DFT results

r²SCAN on HSE06 geometries run on monoclinic HfO₂, hafnium-site lanthanum paired with oxygen-site carbon, charge -2, spin 1/2, on the O site with 4 Hf at a mean 2.20 Å, about C1 symmetry, nucleus: Hf with 6 O at 2.09 to 2.26 Å and 1 C at 2.20 Å, 2.2 Å from the atom with the most spin (remark: the isotropic part lacks core polarization) finished: ¹⁷⁷Hf isotropic hyperfine parameter a_iso = -27.4 MHz, ¹⁷⁷Hf dipolar HFC A_dip (A∥ = A_iso + 2A_dip) = 0.85 MHz